{"formula": "C20H26Cl6N6O4Pu", "sg": "P-1", "xc": "r²SCAN+rVV10", "energy above the ground-state hull [meV per atom]": 234, "cohesive energy per atom [eV atom⁻¹]": 4.66, "density ρ [g cm⁻³]": 2.12, "ΔHf (incl. SOC) [eV atom⁻¹]": -0.436}